{"formula": "ScHfZrAl", "sg": "Pmmm", "xc": "DFT (r2SCAN)", "mass density [g/cm^3]": 6.87, "ΔE vs. competing phases [meV/atom]": 64, "atomization energy per atom [eV/atom]": 5.17, "density of states at the Fermi level [per eV per atom]": 0.89}
{"formula": "KMo14Sb4", "sg": "P4/mmm", "xc": "DFT (r2SCAN)", "weighted surface energy γ̄ (Wulff shape) [J/m2]": 0.68, "proportion of the equilibrium particle surface occupied by the dominant facet type [%]": 69, "equilibrium morphology flatness": 4.55, "elongation of the crystal's equilibrium form": 1, "ECS sphericity": 0.64, "5 nm particle formation energy [eV/atom]": 0.133}
{"formula": "Sr6MgFe2WO14", "sg": "P4/n", "case": "neutral O vacancy, O-rich", "xc": "r²SCAN+U", "E_f [eV]": 0.5}
{"formula": "Ca4PbO5", "sg": "I4/m", "xc": "hybrid DFT (HSE06)", "atomic volume [A^3/atom]": 15}
{"formula": "Y3Ta7O22", "sg": "P312", "xc": "hybrid DFT (HSE06)", "heat of formation [eV/atom]": -3.2}
{"formula": "WAl3", "sg": "C2", "xc": "DFT (r2SCAN)", "magnetic moment [μB per atom]": 0.0}
{"formula": "Cu3As", "sg": "I4/mmm", "xc": "DFT (r2SCAN)", "B_0 [GPa]": 134}
{"formula": "Sc3Hf2Sn3", "sg": "P6_3/mcm", "case": "(0001) face", "xc": "DFT (r2SCAN)", "remark": "on (0001), next to Hf", "CH4 dissociation barrier starting from the gas-phase molecule at the r2SCAN level [eV]": 0.28, "activation barrier E_a for CH4(ads) dissociation calculated with the r2SCAN functional [eV]": 0.54, "r2SCAN transition-state energy for CH4 dissociation [eV]": 0.28}